{"compound": "Ru(10-10) + 1.1 F nm⁻² (terrace)", "system": "etch step *RuO2 + *F → RuO2F(g) (the Ru is an adatom, and takes F from the terrace), lateral cell area of 0.92 nm²", "method": "r2SCAN+rVV10", "remark": "not checked against measurements; r2SCAN+rVV10's magnetism here may be an artefact; the open-shell product is less sure", "energy of reaction with the products at infinite separation [eV]": 6.69, "energy change on desorption of the gaseous product [eV]": 6.13}
{"compound": "CH3OH* → CH2OH* + H* on acac-precovered Rh(111) (1.9 acac/nm²)", "system": "1.57 nm² cell, acac: acetylacetonate", "method": "optB88-vdW//rev-vdW-DF2", "remark": "not checked against measurements", "surface reaction energy ΔE, each adsorbate in its own cell [eV]": 0.33}
{"compound": "reaction AlH(CH3)2* → AlH(CH3)* + CH3* on Al-terminated θ-CuAl2(001) precovered with 2.2 Me-amd per nm²", "system": "1.83 nm² cell, Me-amd: N,N'-dimethylacetamidinate", "method": "RPBE//rev-vdW-DF2", "remark": "this method puts whole depositions too far uphill; the layer has a lower arrangement that the search missed", "surface reaction energy ΔE, each adsorbate in its own cell [eV]": 0.06}
{"compound": "step from cyclo[CCHCHCH(O)CHCH]* and O* (initial state) to cyclo[CCCHCH(O)CHCH]* and OH* (final state) on the Ir(100) facet", "method": "rev-vdW-DF2", "remark": "not checked against measurements", "surface reaction energy ΔE, each adsorbate in its own cell [eV]": -0.05}
{"compound": "reaction Hf(N(CH3)2)(NH3)(Cp)* → Hf(N(CH3)2)(NH2)(Cp)* + H* on Hf/N-terminated HfN(100)", "method": "RPBE//rev-vdW-DF2", "remark": "this method puts whole depositions too far uphill", "surface reaction energy ΔE, each adsorbate in its own cell [eV]": -2.01}